DFT results

We ran PBEsol on a Si-for-P substitution (Si$_{P}$) (8-fold site) in monoclinic Sr$_{3}$P$_{4}$ (space group Cc, No. 9) (substitution level 1/16) and found that its substitutional energy is 1.20 eV.